{"formula": "AgBa8As5", "sg": "I-4", "xc": "SevenNet-l3i5 (machine-learned potential)", "G_VRH [GPa]": 12.02, "polycrystalline Young's modulus (Hill) [GPa]": 30.28, "second-order elastic constant C11 [GPa]": 44.03, "second-order elastic constant C12 [GPa]": 7.89, "second-order elastic constant C13 [GPa]": 9.85, "second-order elastic constant C33 [GPa]": 45.68}
{"formula": "BaSrPt", "sg": "F-43m", "case": "Pd substituting for Pt, 1 in 8", "xc": "DFT-HSE06", "remark": "doubtful: it includes the strain energy of another functional's geometry", "substitution energy E_sub [eV]": 0.58}
{"formula": "ordered Sb2S1.5Se1.5", "sg": "P2_1/m", "case": "neutral missing antimony atom (v_Sb) (next to 3 S and 3 Se), relative to the pure elements, supercell of 40 atoms", "xc": "r2SCAN+D3(BJ)", "formation enthalpy [eV]": 2.84}
{"formula": "CdNaAs", "sg": "Pnma", "case": "(001) facet, 8.0 Å thin film", "xc": "DFT-r2SCAN", "surface formation energy [J/m²]": 0.50}
{"formula": "AgPt2", "sg": "P2_1/m", "case": "(001) facet, 8.3 Å thin film", "xc": "DFT-r2SCAN", "⟨dNN⟩ [angstrom]": 2.694, "geometric slab thickness excluding atomic radii [angstrom]": 7.096, "shortest interatomic distance d_min [angstrom]": 2.603}
{"formula": "SrHOI", "sg": "Pnma", "case": "(010) surface, 10.5 Å film", "xc": "vdW-DF-cx", "calculated band gap [eV]": 3.76}
{"formula": "Sn4Ni3", "sg": "R-3m", "case": "(10-11) facet, 10.5 Å thin film", "xc": "DFT-HSE06", "mean density of states in a window of roughly ±0.2 eV centred on EF [states/eV per atom]": 0.390}
{"formula": "W5Ta3C3N5", "sg": "Pm", "case": "neutral missing nitrogen atom (v_N) (site 2 of 5), relative to the pure elements, supercell of 32 atoms", "xc": "TM", "remark": "doubtful: it includes the strain energy of another functional's geometry", "formation enthalpy [eV]": 1.23}